[ωB97M-V/C-PCM//B3LYP-D4] aqueous-phase scission of the titanium–oxygen bond in TiF3-OTi(OH)3 (a molecular model for TiO2) by H3PO4, 3 extra explicit H2O, [etchant] = 1 M, incoming ligand coordinates to the metal first (remark: this method missed its lab check; includes the metal's uptake of water; the metal may hold too few waters; forms with a further bridge, which can be much lower, were left out): G(reactant complex) − G(separated reactants) at 25 °C = -51.5 kJ mol⁻¹, activation free energy from the separated reactants to the first transition state (Ti–O bond formation) at 25 °C = -28.5 kJ mol⁻¹, ΔG for forming the first intermediate, with the bond unbroken and a new non-water ligand on the metal, from the separate reactants at 25 °C = -75.2 kJ mol⁻¹, ΔG of TS2 vs. separated reactants (H transfer, 25 °C) = -47.2 kJ mol⁻¹, G_rel of intermediate 2 after coordination of a new non-water ligand to the metal and before bond cleavage (25 °C, reference: separated reactants) = -60.2 kJ mol⁻¹, Gibbs energy ΔG of the Ti–O bond-breaking transition state TS3 at 25 °C referenced to infinitely separated reactants = -22.9 kJ mol⁻¹
[r2SCAN-D4//ωB97X-D3(BJ)] gas-phase ion-pair formation e⁻ + B(iPr)3 → B(iPr)2⁺ + iPr⁻ + e⁻ (remark: not checked against measurements): thermochemical threshold Eth(0 K) = 9.88 eV
[detailed balance with unit sticking on rev-vdW-DF2] Al(CH3)2Cl adsorbed on Rh(100) (remark: this method missed its lab check on binding energies; some starts fell apart, so it may be short-lived): log10 of the rate constant for desorption in s⁻¹ at 200 °C = -5.2, log10 of the rate constant for desorption in s⁻¹ at 300 °C = -1.2, log10 of the rate constant for desorption in s⁻¹ at 400 °C = 1.6
[r2SCAN+rVV10 on r2SCAN geometries] iridium [Fm-3m, No. 225], decohesion at a (111) layer of hafnium atoms substituting for iridium, Γ_Hf = 3.91 nm⁻² (1 per 4 primitive 2D cells), cell charge q = 0, cleaved between atomic planes spaced by 2.22 Å (remark: the same calculation in r2SCAN missed its lab check): change in relaxed cleavage energy per hafnium atom (energy of segregation from the crystal to the cleaved surface, negative means embrittlement) = -0.12 eV, relative change in relaxed W_sep vs. the pure crystal = -1.3 %
[optB88-vdW on rev-vdW-DF2 geometries] clean Ni(111), ordered monolayer of the phosphonic acid C11H25O4P (R-PO(OH)2 → RPO3H* + ½ H2, R = 11-hydroxyundecyl) (remark: this kind of calculation missed its lab check): grafting density σ with minimum energy per molecule (σ = 3.21, 3.85 or 4.81) = 4.81 molecules/nm²
[HISS] a Ga vacancy near the interface of Al2SiO5 on GaN(0001), 6.1 Å into the GaN from interface 1, the Ga face, (0001), of GaN against Al2SiO5, at a site bonded to 4 N (remark: one site in one model; a metastable level in HSE06; a broken-symmetry spin state; the same calculation in HSE06 missed its lab check): (+1/0) charge transition level above the VBM of GaN = 1.47 eV
[r²SCAN] amorphous In-Zn oxide (In:Zn = 1:3), In atom (bonded to 6 O at 2.10 to 2.51 Å), defect-free, quenched sample 6 (remark: such values missed their lab check, which had only other elements; a learned potential made the glass): C_Q(¹¹⁵In) = 231 MHz, asymmetry parameter η of the electric field gradient tensor = 0.25
[r2SCAN+rVV10] Si(100)-(2×1), with one I on each dimer atom, etch step (*Si)2(*SiI)SiI + HF(g) → (*Si)2(*SiI)SiF + HI(g) (HF replacing I), 1.18 nm² cell (remark: includes the strain of a crowded layer): Si-F distance at the transition state (a bond that the reaction forms) = 1.87 Å, I-H distance at the transition state (a bond that the reaction forms) = 1.86 Å, scissile F–H bond length in the transition structure = 1.18 Å, scissile Si–I bond length in the transition structure = 2.90 Å, ν_imag(TS) (lower bound) = 621 cm-1
[HSE06-D3//r2SCAN+rVV10] C2H4 adsorbed on bare MgO(100), coverage 0.71 per nm², intact: electronic adsorption energy ΔE_ads, exothermic negative = -0.41 eV
[HSE] polar orthorhombic (Pca21) Hf0.5Zr0.5O2 with La on 6.25% of the cation sites and W on 3.12% of the cation sites, stress-free, one quasi-random Zr15Hf14La2WO64 cell (remark: not checked against measurements): average high-frequency dielectric constant ε∞ = 4.58
[r²SCAN] an O vacancy with added H near the interface of orthorhombic Hf0.5Zr0.5O2(100) on amorphous SiO2, 1.8 Å into the orthorhombic Hf0.5Zr0.5O2 from interface 2 (remark: one site in one model; the passivant doesn't stay bonded at the defect; its depth differs with its charge; the same calculation in HSE06 missed its lab check): position of the +3/+1 level above the valence-band top of orthorhombic Hf0.5Zr0.5O2 = 2.27 eV
[r2SCAN on r2SCAN+rVV10 geometries] MgSiO3 in the amorphous state, one H2O molecule, most stable location in one simulation box, center-to-nearest-atom distance in undisturbed glass: 2.52 Å, shortest contact: H···O 1.73 Å (remark: not checked against measurements; a learned potential made the glass; for the intact gas, which may also react with the glass): solution energy (relative to the free gas, negative if bound) = -1.23 eV
[HSE06-D3(BJ)//r2SCAN+rVV10 with a CCSD(T) cluster correction] β-Si3N4(0001) with surface group densities of 6.0 nm⁻² for NH2 and 6.0 nm⁻² for NH, etch step (*N)2(*NH)Si(OH) + HCl(g) → (*N)2(*NH)SiCl + H2O(g) (HCl replacing OH), cell area 1.50 nm² (remark: r2SCAN+rVV10 missed its lab check on barriers; a higher saddle may lie on the way): transition-state energy minus the sum of the isolated reactant energies = 1.66 eV, backward activation energy Ea,b (adsorbed products as reference) = 1.76 eV
[GGA-PBEsol] hydroxylated (001)-oriented monoclinic ZrO2 surface with 7.5 × 10¹⁴ bridging OH/cm², band of the Si-O stretch of O bonded to Si and two Zr (mixed with the skeletal bend at Si bonded to three C and O; one mode per cell) at the reacting site after the step O-H* + SiMe3(NMe2) → O-SiMe3* + HNMe2, 1.1 nm² surface cell (remark: the product may have lower forms): mean bond length ⟨r⟩ of the stretching bonds = 1.680 Å
[HSE06 ΔSCF on r2SCAN geometries] amorphous In-Zn-O with In:Zn = 2:1, Zn atom (neighbours O at 1.92, 1.94 and 2.02 Å; H at 1.62 Å; nearest metal Zn at 2.61 Å; 1.62 Å from the defect) at interstitial H (charge -1; as H on metal; nearest metals Zn at 1.6 Å, Zn at 1.7 Å, In at 2.9 Å, In at 3.3 Å and Zn at 3.6 Å) (remark: not checked against measurements; a learned potential made the glass; usually not the lowest form at this charge; includes a lasting rearrangement of the glass; without the cell's charged background, about 0.2 eV higher per unit of positive charge): Zn 2p BE shift vs. mean Zn BE of the defect-free film = 0.33 eV
[RPBE ΔSCF on r2SCAN+rVV10 geometries] 0.25 ML O(hcp)/Ru(0001)-(2×2), Hf atom (in C13H17HfO; bonded to O and 10 C, and to O of the surface) of reacted Hf(MeCp)2Me(OMe) (split into C13H17HfO (on O) and CH3 (on Ru)), coverage 0.57 × 10¹⁴ cm⁻² (remark: its lab check passed, but had no case like this; its calibration, in a metal, may not carry over; other products may be lower; less sure for a transition metal in a compound): Hf 4f7/2 binding energy (referenced to the Fermi level, calibrated to one measured line) = 15.96 eV
[HSE] 4H-silicon carbide, nearest-neighbor F_i–Be_Si pair, 4H polytype, charge 0, spin 1/2, on the hexagonal site of Si, about Cs symmetry, nucleus: C with 4 Si at 1.88 to 1.89 Å, 2.87 Å from the atom with the most spin, mean of 2 alike: smallest-magnitude principal value of the ¹³C hyperfine tensor = 8.25 MHz, principal ¹³C hyperfine coupling constant of intermediate magnitude = 8.53 MHz, largest-magnitude principal component of the carbon-13 HFC tensor = 20.7 MHz, core spin-polarisation contribution to the ¹³C Fermi contact term = -4.13 MHz
[HSE] gallium nitride, nearest-neighbor F_N–Ca_Ga pair, lowest-energy structure taken separately for each charge (remark: not checked against measurements): ΔV_rel (q = -1, EF = EV) = 14.4 Å^3, relaxation volume in charge state -1 with the Fermi level at the conduction band minimum = 8.3 Å^3, biaxial strain coefficient of the formation energy ((001) plane, tensile strain positive) in charge state -1, Fermi energy at the valence-band maximum = -166 meV/%, rate of change of the formation energy with uniaxial-stress tensile strain along [100], q = -1, Fermi energy at the valence band edge, lowest value over orientations = -90 meV/%, formation energy change per unit tensile strain under [100] uniaxial stress, highest value over orientations, q = -1, EF at the valence band maximum = -22 meV/%
[r²SCAN] amorphous Ga-Zn-O with Ga:Zn = 1:2, Zn atom (bonded to 4 O; 3.98 Å from the defect) at an O vacancy holding two H (charge +2; as one H on metal and a hydroxyl; the missing O was bonded to 1 Ga and 3 Zn; nearest metals Ga at 1.7 Å, Zn at 2.3 Å, Zn at 2.8 Å, Zn at 3.0 Å and Zn at 3.4 Å) (remark: not checked against measurements; a learned potential made the glass; without the cell's charged background, about 0.2 eV higher per unit of positive charge; with the core hole its sign may differ): Zn 1s binding energy shift in the initial-state approximation, relative to the Zn mean in the pristine film = 0.31 eV, Zn 1s binding energy shift without final-state effects, relative to the same atom in the absence of the defect = 0.25 eV
[rev-vdW-DF2] Br adatom on Si-terminated tetragonal MoSi2(112) at an Br precoverage of 6.5 nm⁻², supercell area of 1.24 nm² (remark: the surface itself rearranges; the layer has a lower arrangement that the search missed): Bader net charge Q_ads = -0.54 e, adsorption-induced work function change = -0.11 eV, highest harmonic vibrational frequency of the adsorbate = 173 cm-1
[PBE0-D3(BJ)//ωB97X-D3(BJ)] gas-phase abstraction Ni(Me-amd)2 + H → Ni(CH3NC(CH2)NCH3)(Me-amd) + H2, Me-amd: N,N'-dimethylacetamidinate (remark: the same calculation in ωB97M-V missed its lab check on transition metals' reaction enthalpies): ΔH_rxn at 298 K = -28.4 kJ mol⁻¹
[r²SCAN] ferroelectric orthorhombic hafnium oxide, C_O, on O bonded to 4 Hf at 2.18 Å on average, magnetization 1 μB per cell at charge +3 and 0 μB per cell at charge +2 (remark: it has rearranged away from the named sites; such energies were too low in their lab check): Eem^vert (e⁻ capture, initial q = +3) = 1.68 eV, vertical photoionization energy for electron emission from charge state +2 = 3.95 eV, vertical photoluminescence energy for hole capture at charge +2 = 0.99 eV, E_abs for hole photoemission to the valence band from q = +3 (vertical) = 3.26 eV
[RPBE//r2SCAN+rVV10] otherwise unpassivated Ge(001)-(2×1), reaction SiCl2* → SiCl* + Cl* (decomposition of an adsorbed fragment; the group's Cl moves to a surface Ge atom that is two bonds from its site) bridging the two atoms of one dimer (Ge and Ge), 2.56 nm² supercell (remark: not checked against measurements): ΔrE = 0.29 eV
[DD-PBE0 on HSE06 geometries] β-gallium oxide, nearest-neighbor V_O–Ca_Ga pair, charge +3, spin 1, on the Ga site with 4 O at a mean 1.84 Å and the O site with 3 Ga at a mean 1.91 Å, about C1 symmetry, nucleus: Ga with 6 O at 1.92 to 2.07 Å, 2.07 Å from the atom with the most spin, mean of 2 alike (remark: the isotropic part lacks core polarization): gallium-69 contact hyperfine constant = -22.9 MHz, ⁶⁹Ga anisotropic hyperfine parameter b (A∥ = a + 2b) = -0.22 MHz